Computed values

r2SCAN meta-GGA run on Zn2Ti3O8 (100) (P-4) (remark: perhaps lowered by a distortion) finished: surface formation energy = 0.80 J/m2
r2SCAN+rVV10 run on InSn3Sb (015) (Imma) finished: surface formation energy = 0.59 J/m2
r2SCAN+rVV10 run on Sc4As3 (111) (Pnma) finished: surface formation energy = 1.39 J/m2
r2SCAN meta-GGA run on AlNbN2 (10-10) (P63/mmc) finished: surface formation energy = 2.48 J/m2
r2SCAN meta-GGA run on Nb15Al3Sn2 (P42/m), (001) surface finished: surface formation energy = 2.17 J/m2
r2SCAN meta-GGA run on YMn2B2 (I4/mmm), (001) surface finished: surface formation energy = 2.32 J/m2
r2SCAN meta-GGA run on LiSi2N3 (10-1) (Cc) finished: surface formation energy = 2.32 J/m2
r2SCAN meta-GGA run on Cr5Te6 (P-31m), (11-22) surface finished: surface formation energy = 0.42 J/m2
r2SCAN meta-GGA run on La2MoO6 (P21/c), (010) surface finished: surface formation energy = 0.74 J/m2
DFT-LDA run on NaCr5C9Se8 (001) (C2/m) finished: surface formation energy = 0.07 J/m2
r2SCAN+rVV10 run on germanium telluride (GeTe) (R3m), (0001) slab finished: surface formation energy = 0.14 J/m2
r2SCAN+rVV10 run on zinc-blende silicon carbide (111) (remark: may be polar) finished: surface formation energy = 4.48 J/m2 [observed: SiC (hexagonal, P63mc): mean surface energy = 3 J/m²]
r2SCAN meta-GGA run on alumina (Al2O3) (P61), (10-10) slab finished: surface formation energy = 1.56 J/m2 [observed: Al2O3 (phase not stated): mean surface energy = 0.905 J/m² (polycrystal)]
r2SCAN+rVV10 run on HfTiMnNiSi2 (10-1) (P21/m) finished: surface formation energy = 2.51 J/m2
DFT (PBEsol) run on NaSrNbVO6 (Fdd2), (110) surface finished: surface formation energy = 0.96 J/m2
r2SCAN meta-GGA run on BaV13O18 (10-11) (R-3) finished: surface formation energy = 1.64 J/m2
r2SCAN meta-GGA run on LiBe4In4Al5Si6N20 (100) (Pc) (remark: may be polar) finished: surface formation energy = 2.21 J/m2
r2SCAN meta-GGA run on chromium nitride (CrN) (P-6m2), (10-10) slab finished: surface formation energy = 1.94 J/m2
r2SCAN meta-GGA run on Ca2Ni6AlO14 (P21/m), (010) surface finished: surface formation energy = 0.85 J/m2
r2SCAN+rVV10 run on As4Te4 (101) (P21/c) finished: surface formation energy = 0.22 J/m2
r2SCAN meta-GGA run on YCoSi2 (111) (Cmcm), NM calculation finished: surface formation energy = 1.63 J/m2
r2SCAN meta-GGA run on CsPt2In (C2/c), (111) surface finished: surface formation energy = 0.11 J/m2
r2SCAN meta-GGA run on Ti4Mn2InSn (210) (P-4m2) finished: surface formation energy = 1.65 J/m2
r2SCAN meta-GGA run on BiHg3Se4I (10-13) (P63mc) finished: surface formation energy = 0.24 J/m2